Computed values

Calculations on the exit-channel complex of the gas-phase Ga(CH3)F2 + Al(CH3)3 → Ga(CH3)2F + Al(CH3)2F ligand exchange (multiplicity: singlet) with PW6B95-D3(BJ)//ωB97X-D3(BJ) (remark: not checked against measurements) yield an enthalpy relative to the separated reactants at 298 K of -277.7 kJ/mol.

With PBE0-D3(BJ)//ωB97X-D3(BJ), we obtain for the precursor complex in the gas-phase ligand metathesis of InF3 with BBr3 giving InBrF2 and BBr2F (multiplicity: singlet) (remark: not checked against measurements) an enthalpy relative to the separated reactants at 298 K of -44.1 kJ/mol.

With r2SCAN-D4//ωB97X-D3(BJ), we obtain for an intermediate of the gas-phase ligand exchange YCp3 + Al(CH3)3 → Y(CH3)Cp2 + Al(CH3)2Cp (singlet state, after bond formation but before bond cleavage) (remark: not checked against measurements) an enthalpy relative to the separated reactants at 298 K of -34.6 kJ/mol.

Calculations on the reactant complex of the gas-phase oxidative addition CuCp + SiH2Cl2 → CuH(SiHCl2)Cp (singlet) with PBE0-D3(BJ)//ωB97X-D3(BJ) (remark: not checked against measurements) yield an enthalpy relative to the separated reactants at 298 K of -82.7 kJ/mol.

With PW6B95-D3(BJ)//ωB97X-D3(BJ), we obtain for the product complex of the gas-phase ligand exchange Ta((CH3)3CN)(N(CH3)2)3 + SiH2I2 → Ta((CH3)3CN)(N(CH3)2)2I + SiH2IN(CH3)2 (multiplicity: singlet) (remark: not checked against measurements) an enthalpy relative to the separated reactants at 298 K of -153.2 kJ/mol.

With PW6B95-D3(BJ)//ωB97X-D3(BJ), we obtain for the reactant complex of the gas-phase ligand exchange Cu(dmap)2 + Zn(C2H5)2 → Cu(C2H5)(dmap) + Zn(C2H5)(dmap) (doublet; dmap: 1-dimethylamino-2-propoxide) (remark: not checked against measurements) an enthalpy relative to the separated reactants at 298 K of -66.0 kJ/mol.

With ωB97M-V//ωB97X-D3(BJ), we obtain for the initial complex formed between NbCl2F3 and HCl in the gas phase before protolytic cleavage to NbCl3F2 and HF (multiplicity: singlet) (remark: not checked against measurements) an enthalpy relative to the separated reactants at 298 K of -18.1 kJ/mol.

Calculations on the exit-channel complex of the gas-phase HfI4 + Al(C2H5)3 → Hf(C2H5)I3 + Al(C2H5)2I ligand exchange (multiplicity: singlet) with PBE0-D3(BJ)//ωB97X-D3(BJ) (remark: not checked against measurements) yield an enthalpy relative to the separated reactants at 298 K of -90.8 kJ/mol.